amorphous InGaZnO4, Ga atom (with a share of the trapped electrons; neighbours O at 1.85, 1.88 and 1.90 Å; nearest metal In at 2.64 Å; 1.59 Å from the defect) at an O vacancy (charge 0; the missing O was bonded to 1 In, 1 Ga and 1 Zn; nearest metals In at 1.4 Å, Ga at 1.6 Å, Zn at 2.3 Å, Zn at 2.8 Å and Zn at 3.0 Å)
functional: r2SCAN ΔSCF
remark: not checked against measurements; a learned potential made the glass
Ga 2p BE shift vs. mean Ga BE of the defect-free film: -0.33 eV